Task: estimate the HSE06 ΔSCF on r2SCAN geometries result for a fluorine–sulfur defect pair (F_i–S_Ge) in diamond-cubic Ge (at the measured lattice, charge -1, atom: Ge with 1 F at 1.85 Å and 3 Ge at 2.42 to 2.47 Å, 1.8 Å from the defect) (remark: such values missed their lab check; one k-point can split like atoms by about 0.3 eV).
Answer: core-level Ge 2p binding-energy shift (relative to the perfect crystal) 0.37 eV